Simulation summary

sapphire (Al2O3), interstitial Ru atom, total magnetization (μB): 0 for q = +2, 1 for q = +1; r2SCAN + one-dimensional multiphonon theory with HSE06 coupling (remark: from an extrapolated curve; depends on where the coupling is taken; such values missed their lab check badly, and real capture can be far faster); direct non-radiative multiphonon capture cross-section for electrons at 300 K, defect initially in charge state +2: 2.2e-14 cm²
single W adatom on 1 ML pseudomorphic Pt/Ru(0001); RPBE (remark: not checked against measurements; the added element's arrangement is assumed); lowest hopping diffusion barrier: 0.351 eV; energy barrier for the exchange mechanism with a surface atom: 0.796 eV
wurtzite-phase ZnO, (0001)-oriented film at +2% epitaxial strain, biaxial, uniform switching through the hexagonal layered (h-BN-type) phase; GGA-PBEsol (remark: not checked against measurements); polarization reversal barrier: 155.8 meV per formula unit
CF3C(O)CCOH on Ir(211); r2SCAN+rVV10//rev-vdW-DF2 (remark: the same calculation in rev-vdW-DF2 missed its lab check); adsorption energy ΔE_ads (exothermic negative): -4.97 eV; formation energy ΔEf with respect to gaseous H2O, CH4, HF and H2: 6.15 eV
In-Ga-Zn oxide (amorphous, 1:3:6 metal atomic ratio), O atom (bonded to 1 In and 3 Zn at 1.93 to 2.12 Å), defect-free, melt-quenched sample 3; HSE06 on r2SCAN geometries (remark: such values missed their lab check; a learned potential made the glass); oxygen-17 quadrupolar coupling C_Q: 1.89 MHz
Al3Zr (Pm-3m), 0.2 at.% Al-rich; r2SCAN + transition-state theory with r2SCAN vibrations (remark: this method missed its lab check on diffusion in compounds; a lower path may exist); Arrhenius activation energy of the Al net-transport diffusion coefficient (not the tracer one) at 300 °C: 1.89 eV; log₁₀ of the Al diffusivity for net mass transport (not the tracer diffusivity) in cm²/s at 100 °C: -26.9; log₁₀ of the Al diffusivity for net mass transport (not the tracer diffusivity) in cm²/s at 300 °C: -18.0; log₁₀ of the Al diffusivity for net mass transport (not the tracer diffusivity) in cm²/s at 400 °C: -15.5; pre-exponential factor of the net-transport (not tracer) diffusion coefficient of Al: 0.04 cm²/s; Va of D_Al (net-transport diffusivity, not tracer): 1.18 atomic volumes
gas-phase dissociative electron attachment e⁻ + AsH2(tBu) → AsH2⁻ + tBu; r2SCAN-D4//ωB97X-D3(BJ) (remark: not checked against measurements); reaction threshold energy from thermochemistry at 0 K: 0.96 eV
clean m-HfO2(-111), surface Hf atom (bonded to 6 O and H; 1.1 Å below the adsorbate-free surface's top heavy atom) beside intact adsorbed B2H6, adsorbed at a surface density of 0.76 × 10¹⁴ per cm²; r2SCAN ΔSCF on r2SCAN+rVV10 geometries (remark: its lab check passed, but had no case like this; its calibration, in a metal, may not carry over; at best metastable, as a reacted form is lower; less sure for a transition metal in a compound); Hf 4f7/2 core-level binding energy (CLBE, from the surface's pre-adsorption vacuum level, aligned to one measured peak): 21.79 eV
wurtzite GaN with Mg on 4.17% of the cation sites and O on 4.17% of the anion sites, fully relaxed, single Ga46Mg2N46O2 SQS, single domain; LDA (remark: the same calculation in r2SCAN+rVV10 missed its lab check); piezoelectric strain constant d33: 3.0 pm/V; piezoelectric strain constant d31: -1.6 pm/V; piezoelectric strain constant d15: -3.6 pm/V; thin-film piezoelectric coefficient d33,f along c, substrate-clamped: 2.21 pm/V
MoGe2 (Pnma), DFT-r2SCAN optimised structure, b0 < a0 < c0; LAK + Boltzmann transport with a constant mean free path (remark: not checked against measurements); transverse orbital magnetoresistance ratio averaged over three axes for field times mean free path of 100 T nm: 3.5 %; transverse orbital magnetoresistance ratio averaged over three axes for field times mean free path of 1000 T nm: 110 %; longitudinal orbital MR ratio [ρ(B) − ρ(0)]/ρ(0) at Bℓ = 100 T nm, three-axis mean: 1.3 %; longitudinal orbital MR ratio [ρ(B) − ρ(0)]/ρ(0) at Bℓ = 1000 T nm, three-axis mean: 15 %
gas-phase dissociation O2⁻ → O⁻ + O, parent molecule: oxygen; ωB97M-V//ωB97X-D3(BJ) (remark: not checked against measurements); dissociation energy D_0: 4.13 eV
Mo adatom on free-standing O-doped 1H-WS2 monolayer (one upper-face S replaced by O); RPBE on r2SCAN+rVV10 geometries (remark: not checked against measurements; assumes that the spin changes freely; a lower state that displaces an atom of the sheet isn't counted); through-sheet diffusion barrier from the deepest site: 4.16 eV
gas-phase reaction InH2(NHMe) → InH2 + NHMe; ωB97M-V//PBE0-D3(BJ) (remark: not checked against measurements); bond-breaking enthalpy at 298 K: 291.8 kJ mol⁻¹; Gibbs energy change on reaction at 298 K and 1 bar: 244 kJ mol⁻¹; Gibbs energy change on reaction at 500 K and 1 bar: 211 kJ mol⁻¹; Gibbs energy change on reaction at 700 K and 1 bar: 179 kJ mol⁻¹
Al2O3-on-Al0.25Ga0.75N heterostructure with (0001) substrate orientation, Al atom (bonded to 4 O at 1.74 to 1.79 Å; 2.2 Å from the defect's centre; 4.8 Å into the amorphous Al2O3 from the interface at the Ga face (0001) of Al0.25Ga0.75N) at an O vacancy (charge +2; 3.9 Å into the amorphous Al2O3 from the interface at the N face (000-1) of Al0.25Ga0.75N) in a stack; r2SCAN ΔSCF on HSE06 geometries (remark: atoms' shifts narrowly missed their lab check; one small model of the interface; the glass has partly ordered; includes a wider rearrangement of the stack; atoms move off their sites; the frozen core made Al's shifts 12% off in test molecules; includes this model's interface dipole); Al 2p core-level shift relative to the mean binding energy inside defect-free Al0.25Ga0.75N: 1.75 eV
the gas-phase dissociative electron attachment e⁻ + ZnEt(OH) → ZnEt + OH⁻; r2SCAN-D4//ωB97X-D3(BJ) (remark: not checked against measurements); reaction threshold energy from thermochemistry at 0 K: 2.59 eV
aqueous-phase Si–O bond cleavage by H2O in a Si(CH3)2(OH)-OSiH3 cluster model of low-k organosilicate glass, 3 additional explicit water molecules, pure water, associative pathway, not the lowest one found; r2SCAN-D4/SMD//B3LYP-D4 (remark: this method missed its lab check); Gibbs free energy barrier at 25 °C (largest rise from the reactants or any preceding minimum): 115.5 kJ mol⁻¹